- Cs<sub>2</sub>HgSnSe<sub>4</sub> (I-4): PET-OMAD-S (machine-learned potential) (remark: without LO-TO splitting) highest zone-center phonon frequency 224 cm⁻¹